- gaseous MoO2Cl(NH2), name: amidochlorodioxomolybdenum: B2GP-PLYP-D3(BJ)//ωB97X-D3(BJ) (remark: not checked against measurements; a structure keeps a stray imaginary mode) AEA 1.61 eV, anion VDE 2.38 eV